First-principles data

Formula, Symmetry, Method, Remark, Heat of formation [eV atom⁻¹]
MgCdZn2O4, Cmmm, LDA, doubtful: it includes the strain energy of another functional's geometry, -1.86
trigonal Zr3IrCo2, "P-3m1, no. 164", PBEsol, not the ground state, -0.48
tetragonal Np2Pt2Tl, "P4/mbm, no. 127", MACE-MPA-0 (machine-learned potential), not the ground state, -0.37
LaIrSbO6, P-31c, SevenNet-l3i5 (machine-learned potential), -, -1.81